According to HISS, the FePt₂Ni₈ (100) surface [C2/m] (18.5 Å film) (remark: doubtful: the cells may be in different spin or electronic states, so their differences needn't come from the stated change) has a density of states within about 0.2 eV of the Fermi energy of 0.227 states/eV per atom, a spin polarization around the Fermi energy of 5.01 % and a largest local magnetic moment (spin contribution) of 3.309 μ_B. According to r²SCAN+rVV10, the TiNiCu₂ (010) surface [P2₁/m] (5.6 Å film) has a density of states within about 0.2 eV of the Fermi energy of 0.785 states/eV per atom.